HSE06 predicts that Si on Ga's site next to a vacancy of P in zinc-blende GaP (F-43m) (charge +1, spin 1/2, about Cs symmetry, nucleus: P with 4 Ga at 2.35 to 2.38 Å, 5.89 Å from the atom with the most spin, mean of 2 alike) (remark: this charge is never the stable one; the isotropic part lacks core polarization) has a principal ³¹P hyperfine value (smallest in size) of 66.2 MHz, a principal ³¹P hyperfine value (middle in size) of 67.9 MHz and a principal ³¹P hyperfine value (largest in size) of 110 MHz.

PBEsol ΔSCF on r2SCAN+rVV10 geometries predicts that a C atom (in a molecule with no bond to the surface; bonded to 3 H and O; C-O 1.41 Å) of intact adsorbed Hf(OMe)4 on α-cristobalite SiO2(101) with OSiMe3 and OH coverages of 2.4 and 2.4 nm⁻² (surface coverage 0.61 nm⁻²) (remark: its lab check passed, but had no case like this; one of several forms of this termination) has a core-level C 1s binding energy (from the vacuum level of the adsorbate-free surface, calibrated to one measured line) of 290.51 eV.

r2SCAN+rVV10 on rev-vdW-DF2 geometries gives an ordered monolayer of the phosphonic acid C18H39O3P (R-PO(OH)2 → RPO3* + H2, R = octadecyl) on bare Ni(111) substrate (grafting density 4.81 molecules/nm², 1 per simulation cell) (remark: not checked against measurements; uncertain by about 0.2 μB) a change in the ferromagnetic slab's spin moment on coating of 0.1 μB per molecule.

DD-r2SCAN gives Si on Ga's site next to interstitial N in wurtzite GaN (P63mc) (in its lowest form at each charge) (remark: the pair may not be bound; not checked against measurements) a transition level above valence band (+2/+1) of 1.25 eV, a pressure coefficient of the transition level's height above the valence band (+2/+1) of -11 meV/GPa and a pressure coefficient of the transition level's depth below the conduction band (+2/+1) of 48 meV/GPa.